{"formula": "tetragonal FeAsO4", "sg": "No. 109", "xc": "r2SCAN+U", "volumetric mass density [g/cm^3]": 5.47, "E_compound − E_competing phases [meV/atom]": 61, "experimental value": "FeAsO4 (monoclinic, P21/c): density 4.32 g/cm³ (single crystal, specific gravity)"}
{"formula": "BiF5", "sg": "I4/m", "xc": "r2SCAN+rVV10", "volumetric mass density [g/cm^3]": 5.99, "E_compound − E_competing phases [meV/atom]": -120, "E_coh [eV atom⁻¹]": 3.14, "experimental value": "density 5.55 g/cm³ (298 K)"}
{"formula": "orthorhombic Fe3Mn5Hf4", "sg": "No. 38", "xc": "r2SCAN", "volumetric mass density [g/cm^3]": 10.58, "E_compound − E_competing phases [meV/atom]": 60, "E_coh [eV atom⁻¹]": 4.79, "electronic density of states at the Fermi level N(EF) [per eV per atom]": 0.51}
{"formula": "orthorhombic TcTaTe4", "sg": "No. 51", "xc": "r2SCAN+rVV10", "volumetric mass density [g/cm^3]": 8.33, "E_coh [eV atom⁻¹]": 4.54}
{"formula": "hexagonal LiB", "sg": "No. 191", "xc": "r2SCAN+rVV10", "volumetric mass density [g/cm^3]": 1.30, "E_compound − E_competing phases [meV/atom]": 133, "E_coh [eV atom⁻¹]": 4.06, "electronic density of states at the Fermi level N(EF) [per eV per atom]": 0.14}
{"formula": "rhombohedral ZrHf2UN4", "sg": "No. 166", "xc": "r2SCAN", "volumetric mass density [g/cm^3]": 12.38, "E_compound − E_competing phases [meV/atom]": 22, "E_coh [eV atom⁻¹]": 7.24, "electronic density of states at the Fermi level N(EF) [per eV per atom]": 0.37}
{"formula": "BaCu2O3", "sg": "C2/c", "xc": "r2SCAN", "volumetric mass density [g/cm^3]": 5.82, "E_coh [eV atom⁻¹]": 4.53, "electronic density of states at the Fermi level N(EF) [per eV per atom]": 0.058}
{"formula": "tetragonal TlBr", "sg": "No. 109", "xc": "rev-vdW-DF2", "volumetric mass density [g/cm^3]": 6.57, "experimental value": "TlBr (Pm-3m): density 7.56 g/cm³ (300 K)"}
{"formula": "trigonal Sn2Bi2Te2S3", "sg": "No. 164", "xc": "r2SCAN+rVV10", "volumetric mass density [g/cm^3]": 6.53, "E_compound − E_competing phases [meV/atom]": 45, "E_coh [eV atom⁻¹]": 3.29}
{"formula": "orthorhombic NaIO3", "sg": "No. 62", "xc": "r2SCAN+rVV10", "volumetric mass density [g/cm^3]": 4.60, "E_compound − E_competing phases [meV/atom]": -95, "E_coh [eV atom⁻¹]": 3.24, "experimental value": "density 4.244 g/cm³ (orthorhombic)"}
{"formula": "tetragonal HfBaN2", "sg": "No. 129", "xc": "r2SCAN", "volumetric mass density [g/cm^3]": 7.96, "E_compound − E_competing phases [meV/atom]": -115, "E_coh [eV atom⁻¹]": 6.09}
{"formula": "cubic Ni2Nb", "sg": "No. 227", "xc": "r2SCAN", "volumetric mass density [g/cm^3]": 9.10, "E_compound − E_competing phases [meV/atom]": 62, "E_coh [eV atom⁻¹]": 5.44, "electronic density of states at the Fermi level N(EF) [per eV per atom]": 0.63}
{"formula": "orthorhombic Sc5YSi4", "sg": "No. 38", "xc": "PBE", "volumetric mass density [g/cm^3]": 3.52, "E_compound − E_competing phases [meV/atom]": 61, "E_coh [eV atom⁻¹]": 5.04, "electronic density of states at the Fermi level N(EF) [per eV per atom]": 0.96}
{"formula": "orthorhombic Rh3Y2Ge5", "sg": "No. 72", "xc": "r2SCAN", "volumetric mass density [g/cm^3]": 7.96, "E_compound − E_competing phases [meV/atom]": -1, "E_coh [eV atom⁻¹]": 5.23, "electronic density of states at the Fermi level N(EF) [per eV per atom]": 0.46}
{"formula": "Li2PtI4", "sg": "Cmcm", "xc": "r2SCAN+D4", "volumetric mass density [g/cm^3]": 5.28}
{"formula": "tetragonal PaNSe", "sg": "No. 129", "xc": "r2SCAN", "volumetric mass density [g/cm^3]": 10.11, "E_compound − E_competing phases [meV/atom]": -218, "E_coh [eV atom⁻¹]": 6.58}
{"formula": "tetragonal Zn2BaP2", "sg": "No. 139", "xc": "r2SCAN", "volumetric mass density [g/cm^3]": 5.15, "E_compound − E_competing phases [meV/atom]": 25, "E_coh [eV atom⁻¹]": 3.17}
{"formula": "tetragonal PdSrSi3", "sg": "No. 107", "xc": "r2SCAN", "volumetric mass density [g/cm^3]": 4.97, "E_coh [eV atom⁻¹]": 4.51, "electronic density of states at the Fermi level N(EF) [per eV per atom]": 0.31}
{"formula": "triclinic K4CO5", "sg": "No. 2", "xc": "r2SCAN", "volumetric mass density [g/cm^3]": 2.30, "E_coh [eV atom⁻¹]": 4.11}
{"formula": "orthorhombic Fe2MgBr6", "sg": "No. 58", "xc": "r2SCAN+U+rVV10", "volumetric mass density [g/cm^3]": 4.53, "E_compound − E_competing phases [meV/atom]": 51}
{"formula": "orthorhombic PbSrBa", "sg": "No. 62", "xc": "r2SCAN+rVV10", "volumetric mass density [g/cm^3]": 5.76, "E_compound − E_competing phases [meV/atom]": -20, "E_coh [eV atom⁻¹]": 3.18}
{"formula": "hexagonal V3Ti3Ge2B", "sg": "No. 189", "case": "spin-restricted", "xc": "r2SCAN", "volumetric mass density [g/cm^3]": 6.04, "E_coh [eV atom⁻¹]": 5.27, "electronic density of states at the Fermi level N(EF) [per eV per atom]": 1.16}
{"formula": "tetragonal SnPdSrGe2", "sg": "No. 107", "xc": "r2SCAN", "volumetric mass density [g/cm^3]": 6.72, "E_coh [eV atom⁻¹]": 3.92, "electronic density of states at the Fermi level N(EF) [per eV per atom]": 0.33}
{"formula": "Cs2LiLuCl6", "sg": "Fm-3m", "xc": "r2SCAN+rVV10", "volumetric mass density [g/cm^3]": 4.01, "E_compound − E_competing phases [meV/atom]": -27, "E_coh [eV atom⁻¹]": 4.08}